{"formula": "zinc-blende ZnSe", "case": "H interstitial migration, q = +1", "xc": "CCSD(T) embedded in RPA+", "remark": "this method missed its lab check", "activation energy for 3D migration [eV]": 0.61}
{"formula": "diamond-cubic germanium", "case": "Sn interstitial migration, q = +2", "xc": "RPA+ on r²SCAN's orbitals", "activation energy for 3D migration [eV]": 1.19}
{"formula": "rock-salt potassium fluoride", "case": "vacancy-mediated K self-diffusion, q = -1", "xc": "RPA+ on r²SCAN's orbitals", "1NN hop barrier (d = 3.76 Å) [eV]": 0.77}
{"formula": "β-silicon nitride", "case": "Ta interstitial migration, q = +2, unpaired electrons: 3", "xc": "r2SCAN", "remark": "this method missed its lab check", "migration barrier along [0 0 1] [eV]": 1.79}
{"formula": "orthorhombic yttrium fluoride", "case": "Li interstitial migration, q = +1", "xc": "r2SCAN", "remark": "this method missed its lab check", "migration barrier along [0 1 0] [eV]": 1.10}
{"formula": "InP", "sg": "F-43m", "case": "Sn migration by the interstitial mechanism, zinc-blende, charge +2", "xc": "HSE06", "migration barrier for 3D diffusion [eV]": 0.96}
{"formula": "CoSi2", "sg": "Fm-3m", "case": "Nb migration by the vacancy mechanism, fluorite-type, on Co's site, paired with a vacancy of Co", "xc": "r2SCAN", "migration barrier for 3D diffusion [eV]": 2.67, "energy of the highest-lying transition state in which the impurity atom moves [eV]": 2.01}
{"formula": "zinc-blende gallium arsenide", "case": "P interstitial migration, q = +1", "xc": "HSE06", "activation energy for 3D migration [eV]": 0.72}
{"formula": "LiI", "case": "Li migration by the vacancy mechanism, rock-salt, charge -1", "xc": "RPA+ on r²SCAN's orbitals", "1NN hop barrier (d = 4.26 Å) [eV]": 0.27}
{"formula": "ordered zinc-blende In0.5Ga0.5As", "case": "Ni interstitial migration, q = 0", "xc": "CCSD(T) embedded in RPA+", "remark": "The program warned of gap_may_close; The region's orbitals weren't clearly set apart from the rest in both structures, so the two regions may not be alike", "activation energy for 3D migration [eV]": 0.62}
{"formula": "monoclinic zirconia", "sg": "#14", "case": "vacancy-assisted diffusion of substitutional N on O sites, q = -1", "xc": "HSE06", "migration barrier along [0 1 0] [eV]": 2.93, "energy of the highest-lying transition state in which the impurity atom moves [eV]": 2.83}
{"formula": "tetragonal strontium titanate", "case": "Cu interstitial migration, q = +1", "xc": "RPA+ on r²SCAN's orbitals", "remark": "this method missed its lab check", "activation energy for 3D migration [eV]": 1.18}